First-principles data

When PdPt$_3$Se$_4$ (space group No. 84) is calculated with r2SCAN, the bulk modulus B$_0$ is 129 GPa.